{"compound": "rutile titanium(IV) oxide", "space_group": "#136", "system": "Hg incorporated on the Ti sublattice, charge -1, spin 1/2, about Ci symmetry, nucleus: Hg with 6 O at 2.11 to 2.31 Å, part of the defect and with the most spin", "method": "HSE06 hybrid DFT", "remark": "this charge is never the stable one; the isotropic part lacks core polarization", "¹⁹⁹Hg principal hyperfine constant A1 (smallest in magnitude) [MHz]": -1217, "¹⁹⁹Hg principal hyperfine constant A2 (middle in magnitude) [MHz]": -1476, "largest-magnitude principal value of the ¹⁹⁹Hg hyperfine tensor [MHz]": -1753}